Calculated properties

FrK2AgAu2Bi2 [C2/m, #12] / DFT (r2SCAN) / formation enthalpy: -0.43 eV per atom
NaLiBeGeSe4 [I-4, #82] / vdW-DF3-opt2 / formation enthalpy: -0.81 eV per atom
SnSi6C [Cm] / TPSS (remark: doubtful: it includes the strain energy of another functional's geometry) / formation enthalpy: 0.19 eV per atom
TiWCo4Ru2Al4 [Pmm2, #25] / DFT-PBEsol / formation enthalpy: -0.50 eV per atom